Calculations on the aqueous conversion of [MoOCl2(OH)(H2O)2] (distorted octahedral, doublet) to [MoOCl2(OH)(H2O)] (trigonal bipyramidal, doublet) (balanced by liquid water) with r²SCAN-D4/SMD//B3LYP-D4 with no outer waters (remark: not checked against measurements) yield a standard Gibbs energy change at 25 °C of 2.9 kJ/mol.

Calculations on the aqueous conversion of [Mn(NH3)5(H2O)]²⁺ (octahedral, sextet) to [Mn(NH3)5]²⁺ (trigonal bipyramidal, sextet) (balanced by liquid water) with PBE0-D3(BJ)/SMD//B3LYP-D4 with no outer waters (remark: not checked against measurements) yield a standard Gibbs energy change at 25 °C of 4.4 kJ/mol.

Calculations on the aqueous conversion of [Ca(C6H5O7)(H2O)5]⁻ (dodecahedral, singlet, ligand bound by 1 alcohol OH and 2 carboxyl O, protonated at coordinated alcohol O) to [Ca(C6H5O7)(H2O)4]⁻ (capped octahedral, singlet, ligand bound by 1 alcohol OH and 2 carboxyl O, protonated at coordinated alcohol O) (balanced by liquid water; ligand, in any protonation state: citrate) with LC-ωPBE-D3(BJ)/SMD//B3LYP-D4 with no outer waters (remark: not checked against measurements) yield a standard Gibbs energy change at 25 °C of -7.6 kJ/mol.

Calculations on the aqueous conversion of [Sc(NO3)(H2O)5]²⁺ (pentagonal bipyramidal, singlet, ligand bound by 2 O) to [Sc(NO3)(H2O)6]²⁺ (square antiprismatic, singlet, ligand bound by 2 O) (balanced by liquid water; ligand, in any protonation state: nitrate) with PBE0-D3(BJ)/SMD//B3LYP-D4 with no outer waters (remark: not checked against measurements) yield a standard Gibbs energy change at 25 °C of 17.8 kJ/mol.

Calculations on the aqueous conversion of [In(CH5N)(H2O)5]³⁺ (octahedral, singlet, ligand bound by 1 amine N) to [In(CH5N)(H2O)6]³⁺ (pentagonal bipyramidal, singlet, ligand bound by 1 amine N) (balanced by liquid water; ligand, in any protonation state: methylamine) with PBE0-D3(BJ)/SMD//B3LYP-D4 with no outer waters (remark: not checked against measurements) yield a standard Gibbs energy change at 25 °C of 17.2 kJ/mol.

Calculations on the aqueous conversion of [Hf(C6H4O2)(OH)4]²⁻ (octahedral, singlet, ligand bound by 2 phenolic O) to [Hf(C6H5O2)(OH)5]²⁻ (octahedral, singlet, ligand bound by 1 phenolic O, protonated at phenolic O) (balanced by liquid water; ligand, in any protonation state: catecholate) with ωB97M-V/SMD//B3LYP-D4 with no outer waters (remark: not checked against measurements) yield a standard Gibbs energy change at 25 °C of 26.9 kJ/mol.

Calculations on the aqueous conversion of [Ni(C4H13N3)(H2O)3]²⁺ (octahedral, triplet, ligand bound by 3 amine N) to [Ni(C4H13N3)(H2O)]²⁺ (square planar, singlet, ligand bound by 3 amine N) (balanced by liquid water; ligand, in any protonation state: diethylenetriamine) with ωB97M-V/SMD//B3LYP-D4 with no outer waters (remark: not checked against measurements) yield a standard Gibbs energy change at 25 °C of 54.3 kJ/mol.

Calculations on the aqueous conversion of [Co(C2H7NO)(H2O)4]³⁺ (octahedral, singlet, ligand bound by 1 alcohol OH and 1 amine N, protonated at coordinated alcohol O) to [Co(C2H7NO)(H2O)5]³⁺ (octahedral, quintet, ligand bound by 1 alcohol O, protonated at amine N) (balanced by liquid water; ligand, in any protonation state: ethanolamine) with PBE0-D3(BJ)/SMD//B3LYP-D4 with no outer waters (remark: not checked against measurements) yield a standard Gibbs energy change at 25 °C of -20.6 kJ/mol.

With LC-ωPBE-D3(BJ)/SMD//B3LYP-D4 with no outer waters, we obtain for the aqueous conversion of [In(H2PO2)(H2O)5]²⁺ (octahedral, singlet, ligand bound by 1 O) to [In(H2PO2)(H2O)6]²⁺ (pentagonal bipyramidal, singlet, ligand bound by 1 O) (balanced by liquid water; ligand, in any protonation state: hypophosphite) (remark: not checked against measurements) a standard Gibbs energy change at 25 °C of 30.8 kJ/mol.

With LC-ωPBE-D3(BJ)/SMD//B3LYP-D4 with no outer waters, we obtain for the aqueous conversion of [Zn(NH3)2(OH)(H2O)2]⁺ (trigonal bipyramidal, singlet) to [Zn(NH3)2(OH)(H2O)]⁺ (tetrahedral, singlet) (balanced by liquid water) (remark: not checked against measurements) a standard Gibbs energy change at 25 °C of -12.0 kJ/mol.

Calculations on the aqueous conversion of [MoO2(C2H3O2)(C2H4O2)(OH)(H2O)] (distorted octahedral, singlet, ligand bound by 2 carboxyl O, protonated at carboxyl O) to [MoO2(C2H3O2)2] (octahedral, singlet, ligand bound by 4 carboxyl O) (balanced by liquid water; ligand, in any protonation state: acetate) with ωB97M-V/SMD//B3LYP-D4 with no outer waters (remark: not checked against measurements) yield a standard Gibbs energy change at 25 °C of 1.1 kJ/mol.

With ωB97M-V/SMD//B3LYP-D4 with no outer waters, we obtain for the aqueous conversion of [Y(SO4)(H2O)7]⁺ (square antiprismatic, singlet, ligand bound by 1 sulfuryl O) to [Y(SO4)(H2O)6]⁺ (square antiprismatic, singlet, ligand bound by 2 sulfuryl O) (balanced by liquid water; ligand, in any protonation state: sulfate) (remark: not checked against measurements) a standard Gibbs energy change at 25 °C of -1.8 kJ/mol.

With ωB97M-V/SMD//B3LYP-D4 with 12 explicit outer waters and a learned potential's vibrations, we obtain for the aqueous conversion of [MoO3(C9H6NO)(H2O)]⁻ (octahedral, singlet, ligand bound by 1 phenolic O and 1 ring N) to [MoO3(C9H6NO)]⁻ (trigonal bipyramidal, singlet, ligand bound by 1 phenolic O and 1 ring N) (balanced by liquid water; ligand, in any protonation state: 8-hydroxyquinolinate) (remark: not checked against measurements; unsure by about 10 kJ/mol) a standard Gibbs energy change at 25 °C of 14.0 kJ/mol.

With ωB97M-V/SMD//B3LYP-D4 with no outer waters, we obtain for the aqueous conversion of [Cr(H2O)6]²⁺ (octahedral, quintet) to [Cr(H2O)4]²⁺ (square planar, quintet) (balanced by liquid water) (remark: not checked against measurements) a standard Gibbs energy change at 25 °C of 20.8 kJ/mol.

With LC-ωPBE-D3(BJ)/SMD//B3LYP-D4 with no outer waters, we obtain for the aqueous conversion of [Ce(C2O4)(H2O)6]⁺ (dodecahedral, doublet, ligand bound by 2 carboxyl O) to [Ce(C2O4)(H2O)7]⁺ (capped square antiprismatic, doublet, ligand bound by 2 carboxyl O) (balanced by liquid water; ligand, in any protonation state: oxalate) (remark: not checked against measurements) a standard Gibbs energy change at 25 °C of 8.1 kJ/mol.

With LC-ωPBE-D3(BJ)/SMD//B3LYP-D4 with no outer waters, we obtain for the aqueous conversion of [Cu(C2H2O2S)(H2O)3] (square pyramidal, doublet, ligand bound by 1 carboxyl O and 1 thiol S) to [Cu(C2H2O2S)(H2O)2] (square planar, doublet, ligand bound by 1 carboxyl O and 1 thiol S) (balanced by liquid water; ligand, in any protonation state: thioglycolate) (remark: not checked against measurements) a standard Gibbs energy change at 25 °C of -4.7 kJ/mol.

With r²SCAN-D4/SMD//B3LYP-D4 with no outer waters, we obtain for the aqueous conversion of [MoO2(H2PO4)(OH)(H2O)2] (distorted octahedral, singlet, ligand bound by 1 phosphoryl O, protonated at phosphoryl O ×2) to [MoO2(H2PO4)(OH)(H2O)] (trigonal bipyramidal, singlet, ligand bound by 1 phosphoryl O, protonated at phosphoryl O ×2) (balanced by liquid water; ligand, in any protonation state: phosphate) (remark: not checked against measurements) a standard Gibbs energy change at 25 °C of 4.3 kJ/mol.

Calculations on the aqueous conversion of [Cd(NH2OH)(OH)(H2O)4]⁺ (octahedral, singlet, ligand bound by 1 amine N, protonated at O on N) to [Cd(NH2OH)(OH)(H2O)3]⁺ (trigonal bipyramidal, singlet, ligand bound by 1 amine N, protonated at O on N) (balanced by liquid water; ligand, in any protonation state: hydroxylamine) with r²SCAN-D4/SMD//B3LYP-D4 with no outer waters (remark: not checked against measurements) yield a standard Gibbs energy change at 25 °C of 8.3 kJ/mol.

Calculations on the aqueous conversion of [Sc(OH)(H2O)5]²⁺ (octahedral, singlet) to [Sc(OH)(H2O)6]²⁺ (capped trigonal prismatic, singlet) (balanced by liquid water) with ωB97M-V/SMD//B3LYP-D4 with 12 explicit outer waters and a learned potential's vibrations (remark: not checked against measurements; unsure by about 10 kJ/mol) yield a standard Gibbs energy change at 25 °C of 5.0 kJ/mol.

Calculations on the aqueous conversion of [La(OH)3(H2O)4] (roughly pentagonal bipyramidal, singlet) to [La(OH)3(H2O)2] (trigonal bipyramidal, singlet) (balanced by liquid water) with PBE0-D3(BJ)/SMD//B3LYP-D4 with no outer waters (remark: not checked against measurements) yield a standard Gibbs energy change at 25 °C of -22.2 kJ/mol.

Calculations on the aqueous conversion of [Ce(NO3)(OH)(H2O)6]⁺ (distorted tricapped trigonal prismatic, doublet, ligand bound by 2 O) to [Ce(NO3)(OH)(H2O)5]⁺ (dodecahedral, doublet, ligand bound by 2 O) (balanced by liquid water; ligand, in any protonation state: nitrate) with r²SCAN-D4/SMD//B3LYP-D4 with no outer waters (remark: not checked against measurements; Ce's f orbital was held fixed, which can move it by several kJ/mol) yield a standard Gibbs energy change at 25 °C of 11.3 kJ/mol.

With ωB97M-V/SMD//B3LYP-D4 with no outer waters, we obtain for the aqueous conversion of [Zr(NH3)(OH)2(H2O)5]²⁺ (dodecahedral, singlet) to [Zr(NH3)(OH)2(H2O)3]²⁺ (octahedral, singlet) (balanced by liquid water) (remark: not checked against measurements) a standard Gibbs energy change at 25 °C of -16.1 kJ/mol.

With r²SCAN-D4/SMD//B3LYP-D4 with no outer waters, we obtain for the aqueous conversion of [Zn(C6H5N3)(H2O)5]²⁺ (octahedral, singlet, ligand bound by 1 ring N, protonated at ring N) to [Zn(C6H5N3)(H2O)4]²⁺ (trigonal bipyramidal, singlet, ligand bound by 1 ring N, protonated at ring N) (balanced by liquid water; ligand, in any protonation state: benzotriazole) (remark: not checked against measurements) a standard Gibbs energy change at 25 °C of 13.7 kJ/mol.

Calculations on the aqueous conversion of [Cu(C2H3O2)(H2O)5]⁺ (octahedral, doublet, ligand bound by 1 carboxyl O) to [Cu(C2H3O2)(H2O)4]⁺ (square pyramidal, doublet, ligand bound by 1 carboxyl O) (balanced by liquid water; ligand, in any protonation state: acetate) with ωB97M-V/SMD//B3LYP-D4 with no outer waters (remark: not checked against measurements) yield a standard Gibbs energy change at 25 °C of 0.3 kJ/mol.

Calculations on the aqueous conversion of [TaO(C6H4O2)(OH)2(H2O)]⁻ (distorted octahedral, singlet, ligand bound by 2 phenolic O) to [TaO(C6H4O2)(OH)2]⁻ (square pyramidal, singlet, ligand bound by 2 phenolic O) (balanced by liquid water; ligand, in any protonation state: catecholate) with r²SCAN-D4/SMD//B3LYP-D4 with no outer waters (remark: not checked against measurements) yield a standard Gibbs energy change at 25 °C of 8.3 kJ/mol.

With ωB97M-V/SMD//B3LYP-D4 with no outer waters, we obtain for the aqueous conversion of [VO2(H2O)4]⁺ (distorted octahedral, singlet) to [VO2(H2O)3]⁺ (trigonal bipyramidal, singlet) (balanced by liquid water) (remark: not checked against measurements) a standard Gibbs energy change at 25 °C of 1.6 kJ/mol.

With PBE0-D3(BJ)/SMD//B3LYP-D4 with no outer waters, we obtain for the aqueous conversion of [Cu(CH2N5)2(H2O)3] (square pyramidal, doublet, ligand bound by 2 ring N) to [Cu(CH2N5)2(H2O)4] (octahedral, doublet, ligand bound by 2 ring N) (balanced by liquid water; ligand, in any protonation state: 5-aminotetrazolate) (remark: not checked against measurements) a standard Gibbs energy change at 25 °C of 9.0 kJ/mol.

Calculations on the aqueous conversion of [Cu(CH5N)(H2O)3]⁺ (roughly seesaw, singlet, ligand bound by 1 amine N) to [Cu(CH5N)(H2O)2]⁺ (T-shaped, singlet, ligand bound by 1 amine N) (balanced by liquid water; ligand, in any protonation state: methylamine) with ωB97M-V/SMD//B3LYP-D4 with no outer waters (remark: not checked against measurements) yield a standard Gibbs energy change at 25 °C of -9.0 kJ/mol.

Calculations on the aqueous conversion of [GaCl2(OH)(H2O)2] (trigonal bipyramidal, singlet) to [GaCl2(OH)(H2O)3] (octahedral, singlet) (balanced by liquid water) with PBE0-D3(BJ)/SMD//B3LYP-D4 with no outer waters (remark: not checked against measurements) yield a standard Gibbs energy change at 25 °C of 21.8 kJ/mol.

With r²SCAN-D4/SMD//B3LYP-D4 with no outer waters, we obtain for the aqueous conversion of [Cu(C3H4N2)2(H2O)4]²⁺ (octahedral, doublet, ligand bound by 2 ring N, protonated at ring N ×2) to [Cu(C3H4N2)2(H2O)3]²⁺ (square pyramidal, doublet, ligand bound by 2 ring N, protonated at ring N ×2) (balanced by liquid water; ligand, in any protonation state: imidazole) (remark: not checked against measurements) a standard Gibbs energy change at 25 °C of -0.4 kJ/mol.

With ωB97M-V/SMD//B3LYP-D4 with no outer waters, we obtain for the aqueous conversion of [Zr(C2O4)(OH)3(H2O)]⁻ (distorted octahedral, singlet, ligand bound by 2 carboxyl O) to [Zr(C2O4)(OH)3]⁻ (trigonal bipyramidal, singlet, ligand bound by 2 carboxyl O) (balanced by liquid water; ligand, in any protonation state: oxalate) (remark: not checked against measurements) a standard Gibbs energy change at 25 °C of 16.1 kJ/mol.

Calculations on the aqueous conversion of [Zr(C2H2O3)(OH)2(H2O)3] (pentagonal bipyramidal, singlet, ligand bound by 1 alcohol O and 1 carboxyl O) to [Zr(C2H3O3)(OH)3(H2O)] (octahedral, singlet, ligand bound by 1 alcohol OH and 1 carboxyl O, protonated at coordinated alcohol O) (balanced by liquid water; ligand, in any protonation state: glycolate) with ωB97M-V/SMD//B3LYP-D4 with 12 explicit outer waters and a learned potential's vibrations (remark: not checked against measurements; unsure by about 10 kJ/mol) yield a standard Gibbs energy change at 25 °C of 28.0 kJ/mol.